Simulation summary

Crystal  Symmetry  Case  Functional  Remark  Change in the rigid work of separation per P atom (from the pure crystal's) [eV]  Peak traction (in rigid separation, estimated at r2SCAN's peak opening) [GPa]  Relative change in the peak traction (from the pure crystal's, estimated at r2SCAN's peak opening) [%]
cobalt disilicide  Fm-3m  (111) cleavage through a layer of substitutional P on Si sites, fluorite-type structure, 2.05 P per nm² (1 per 4 primitive surface cells), charge-neutral cell, cleaved between atomic planes 1.53 Å apart, Si-terminated on both sides  r2SCAN+rVV10 on r2SCAN geometries  not checked against measurements  -0.92  30.4  -4.4